Computed values

formula  space group  system  method  remark  formation energy [eV]
Pt2Yb  Fd-3m  V_Pt^{×} center, 24-atom simulation cell, Yb-rich chemical potentials  r2SCAN  doubtful  0.88
Ti8GaC4  I4/m  neutral C interstitial, 26-atom cell, from the pure elements  HSE06  doubtful: it includes the strain energy of another functional's geometry  -0.48
Sn2InNi3  P6/mmm  V_In^{×} center, 36-atom cell, μi = μi(pure element)  BEEF-vdW  -  2.07
Cu7Ag2  C2/m  N_i^{×} center, 27-atom simulation cell, Ag-rich chemical potentials  WC  doubtful: it includes the strain energy of another functional's geometry  1.10